an isolated pair of neutral Re and Au atoms, lowest electronic state found, spin-unrestricted
functional: scalar-relativistic CCSD(T)
remark: unlike r2SCAN's
net number of unpaired spins (1.1 Å apart): 2
net number of unpaired spins (1.4 Å apart): 0.00
net number of unpaired spins (1.5 Å apart): 0.00

4H-silicon carbide (space group P6₃mc), F atom occupying a C lattice site (F_C), 4H structure, h site of the C sublattice, defect charge +3, 1 × 10^20 defects per cm³, scattering by free carriers omitted, mean over directions
functional: HSE06 (partly with r2SCAN force constants) + T-matrix and Boltzmann transport
remark: the same calculation in r2SCAN missed its lab check on dopants that give free carriers; the defect's scattering is probably a little low; rough, as a distortion around the defect is nearly unstable
lattice thermal conductivity at 300 K (free paths limited by boundaries to 20 nm): 26.3 W/(m K)
lattice thermal conductivity at 300 K (free paths limited by boundaries to 100 nm): 57.8 W/(m K)
lattice thermal conductivity at 300 K (free paths limited by boundaries to 1000 nm): 99.6 W/(m K)

isolated He⁰–Ir⁰ atom pair, lowest-energy state found, with respect to the isolated atoms
functional: scalar-relativistic ωB97M-V
remark: not checked against measurements; lacks spin-orbit coupling, which matters here
interaction energy (1.2 Å apart): 5.488 eV
interaction energy (1.3 Å apart): 3.156 eV
interaction energy (1.4 Å apart): 1.882 eV
interaction energy (1.5 Å apart): 1.233 eV
interaction energy (1.6 Å apart): 0.938 eV
interaction energy (1.8 Å apart): 0.709 eV

NiSi(010) (clean surface, Pnma indexing, b = shortest axis), O atom (bonded to N, and to Si of the surface) of intact adsorbed Co(CO)3(NO), coverage = 0.89/nm2
functional: RPBE ΔSCF on r2SCAN+rVV10 geometries
remark: not checked against measurements; the thin slab distorts; the surface is metastable, as it has a lower form; partly dissociated, with a bond stretched by over 18%; a bond of the surface opens
core-level O 1s binding-energy shift (relative to O bonded to N in gaseous Co(CO)3(NO), after adding the adsorbate-free surface's work function): -4.50 eV

amorphous SiO2 with 4.1 OH per nm², reaction O-H* + Mo(NtBu)2(NMe2)2 → O-Mo(NtBu)2(NMe2)* + HNMe2 (Mo(NtBu)2(NMe2)2 = bis(tert-butylimido)bis(dimethylamido)molybdenum) at a full inhibitor layer of acetic acid (bound by AcOH + OH* → C2H3O2* + H2O; 3.4 per nm²), 1.45 nm² cell
functional: r2SCAN+rVV10
remark: an unconfirmed saddle; one patch of a glass that a learned potential made; the slab has a lower form
reacting H-N distance at the transition state: 1.46 Å
reacting Mo-O distance at the transition state: 4.00 Å
reacting O-H distance at the transition state: 1.12 Å
reacting Mo-N distance at the transition state: 2.13 Å

amorphous In-Ga-O with In:Ga = 3:1, In atom (bonded to 5 O; to 6 O without the defect; 3.58 Å from the defect) at interstitial H (charge +1; as a hydroxyl; nearest metals In at 2.5 Å, In at 2.6 Å, In at 2.8 Å, In at 2.9 Å and In at 2.9 Å)
functional: HSE06 on r2SCAN geometries
remark: such values missed their lab check, which had only other elements; a learned potential made the glass
quadrupole coupling C_Q of ¹¹⁵In: -161 MHz

transition state for SiCl(CH₃)₃ + Si(NH₂)(OSiH₃)₃ → Si(CH₃)₃(NHSi(OSiH₃)₃) + HCl in the gas phase, singlet path, step 2 of 2; second reactant: a molecular model of an amino group on oxide; surface modeled: silicon oxynitride
functional: ωB97X-D3(BJ)
H-Cl distance (bond that the reaction forms): 1.51 Å
H-Cl Mayer bond order (bond that the reaction forms): 0.63

a-In–Ga–Zn–O with cation ratio In:Ga:Zn = 5:1:6, O atom (bonded to 1 In and 3 Zn; 2.92 Å from the defect) at an O vacancy holding one H (charge +1; as H on metal; the missing O was bonded to 2 In and 2 Zn; nearest metals Zn at 2.0 Å, In at 2.3 Å, Zn at 2.4 Å, In at 2.5 Å and Zn at 2.9 Å)
functional: r²SCAN
remark: not checked against measurements; a learned potential made the glass; without the cell's charged background, about 0.2 eV higher per unit of positive charge; with the core hole its sign may differ
initial-state O 1s binding-energy shift (relative to its element's mean in the defect-free film): 0.31 eV
initial-state O 1s binding-energy shift (relative to the same atom without the defect): -0.11 eV

Si (Fd-3m) with Ga on 1.56% of the Si sites (7.7×10²⁰ cm⁻³), periodic array of neutral dopants, at the undoped r2SCAN lattice, no spin-orbit coupling
functional: r²SCAN
remark: not checked against measurements
Fermi level below the valence band edge: 0.246 eV
Fermi level below the conduction band edge: 0.955 eV

zb-AlN:Ca,Si with Ca on 4.17% and Si on 4.17% of cation sites, cell and ions relaxed to zero stress, single Al₄₄Ca₂Si₂N₄₈ SQS cell
functional: LDA
remark: not checked against measurements
energy relative to the wurtzite phase: 59.6 meV per formula unit

cleavage of the Si-N bond in Si(NH₂)F₂-NH₂ (a Si3N4 model cluster) by aqueous F⁻, with 3 extra explicit water molecules and 1 M etchant, via an associative route
functional: ωB97M-V/SMD//B3LYP-D4
remark: this method missed its lab check
electronic energy of the sixth intermediate relative to the separated reactants (adduct): -84.7 kJ/mol
electronic energy of the seventh transition state relative to the separated reactants (Si-N breaks): -67.2 kJ/mol
electronic energy of the product complex relative to the separated reactants: -148.6 kJ/mol

wurtzite cadmium sulfide, Sn atom occupying a Cd lattice site (Sn_Cd), chemical potentials referenced to the elemental phases
functional: r2SCAN+rVV10 with HSE06 band edges
remark: not checked against measurements
formation energy with Fermi level in mid gap: 0.99 eV
most stable charge with Fermi level in mid gap: 2 e

the gas-phase reaction MoCpH(CO)3 → MoCpH(CO)2 + CO
functional: PBE0-D3(BJ)
remark: this method missed its lab check; a ground state's spin is unsure
bond dissociation enthalpy at 298 K: 230.3 kJ/mol
reaction entropy at 298 K and 1 bar: 149 J/(mol K)

InGaZnO₄ (amorphous, quench rate = 270 K/ps), In atom (bonded to 6 O; 2.55 Å from the defect) at an O vacancy (charge +2; the missing O was bonded to 3 In and 1 Zn; nearest metals In at 1.8 Å, Zn at 2.2 Å, In at 2.4 Å, In at 2.6 Å and Zn at 3.3 Å)
functional: HSE06 on r2SCAN geometries
remark: such values missed their lab check, which had only other elements; a learned potential made the glass; includes a lasting rearrangement of the glass
quadrupole coupling C_Q of ¹¹⁵In: -329 MHz

ZrO₂ in the polar orthorhombic Pca2_1 structure doped with Si at 6.25% of cation sites and containing uncompensated O vacancies at 1.56% of O sites, cell and ions relaxed to zero stress, single Zr₃₀Si₂O₆₃ SQS cell
functional: r2SCAN+rVV10
remark: not checked against measurements
mean static permittivity (at fixed strain): 25.1
mean optical permittivity: 5.14
static permittivity along the long axis a (at fixed strain): 19.8
static permittivity along b (at fixed strain): 27.0
static permittivity along the polar axis c (at fixed strain): 28.4

SiO₂/4H-SiC structure (polar faces) after nitridation, Si atom (bonded to 4 O at 1.61 to 1.65 Å; 2.8 Å from the defect's centre; 2.1 Å into the amorphous SiO2 from the interface at the C face (000-1) of 4H-SiC) at interstitial O (charge 0; 0.5 Å into the 4H-SiC from the interface at the C face (000-1) of 4H-SiC) in a stack
functional: r2SCAN ΔSCF on HSE06 geometries
remark: atoms' shifts narrowly missed their lab check; one small model of the interface; a lower structure may be missing; the frozen core made Si's shifts 12% too large in test molecules; includes this model's interface dipole
core-level Si 2p binding-energy shift (relative to the mean line inside the 4H-SiC without the defect): 2.34 eV

reaction Si(CH3)3(N(C(CH3)(NCH(CH3)2))(CH(CH3)2))* → iPr-amd* + Si(CH3)3* on Cu(111), iPr-amd: N,N'-diisopropylacetamidinate
functional: optB88-vdW//rev-vdW-DF2
remark: not checked against measurements
reaction energy (each species adsorbed separately): -0.07 eV

the gas-phase dissociative ionization e⁻ + Cu(PF3) → Cu⁺ + PF3 + 2 e⁻
functional: CCSD(T)//ωB97X-D3(BJ)
remark: not checked against measurements
thermochemical threshold energy at 0 K: 8.10 eV

hydrolytic cleavage of the Si-Si bond of SiH(SiH₃)(OH)-SiH₃ in liquid water (cluster model for Si), 3 additional explicit water molecules, pure water, associative mechanism
functional: PBE0-D3(BJ)/SMD//B3LYP-D4
remark: this method missed its lab check; the change with temperature is unreliable
log10 of the Eyring rate per bond in s⁻¹ (80 °C, in pure water): -3.4
log10 of the Eyring rate per bond in s⁻¹ (160 °C, in pure water): -1.9

amorphous In-Ga-Zn oxide (In:Ga:Zn = 2:3:1), In atom (with a share of the trapped electrons; neighbours O at 2.16, 2.17, 2.23 and 2.27 Å; nearest metal Ga at 2.75 Å; 1.75 Å from the defect) at an O vacancy (charge 0; the missing O was bonded to 2 In, 1 Ga and 1 Zn; nearest metals Ga at 1.6 Å, In at 1.7 Å, Zn at 2.1 Å, In at 2.5 Å and In at 3.5 Å)
functional: r²SCAN
remark: such values missed their lab check, which had only other elements; a learned potential made the glass
quadrupole coupling C_Q of ¹¹⁵In: 255 MHz
field-gradient asymmetry η: 0.31

germanium (Ge) (space group Fd-3m), stretched along [111] with all other stress components relaxed to a constant 2 GPa hydrostatic tension, stress and strain in excess of their hydrostatic values
functional: r²SCAN
distance between the Ge-Ge neighbours that the load stretches most (at 0% tensile strain): 2.485 Å
distance between the Ge-Ge neighbours that the load stretches most (at 1% tensile strain): 2.502 Å
distance between the Ge-Ge neighbours that the load stretches most (at 2.5% tensile strain): 2.528 Å
distance between the Ge-Ge neighbours that the load stretches most (at 5% tensile strain): 2.577 Å
distance between the Ge-Ge neighbours that the load stretches most (at 7.5% tensile strain): 2.632 Å
distance between the Ge-Ge neighbours that the load stretches most (at 10% tensile strain): 2.689 Å

gaseous ZnEt(OMe), name: ethyl(methoxo)zinc
functional: ωB97X-D3(BJ)
Zn-C distance (center to ligand): 1.935 Å
Zn-O distance: 1.778 Å
C-Zn-O angle: 176 degrees

the gas-phase ion-pair formation e⁻ + HfMeF3 → HfF3⁺ + CH3⁻ + e⁻
functional: B2GP-PLYP-D3(BJ)//ωB97X-D3(BJ)
remark: not checked against measurements
thermochemical threshold energy at 0 K: 11.51 eV

interstitial N at the coincidence interface of Si-terminated CoSi2(111) with two sheets of graphene, interfacial area of 1.10 nm² per solute, 3:7 surface-cell matching, rotated 10.9°, strains of 0.1% and 0.1% applied to the graphene
functional: r2SCAN+rVV10
remark: not checked against measurements; an idealized interface, with no sites tried inside the graphene
segregation energy from an interstitial site in bulk CoSi2 (negative if bound) (most stable site): -1.18 eV